With HSE06, we obtain for LiAuI2 [R3m] a calculated minimum vertical band gap of 1.669 eV.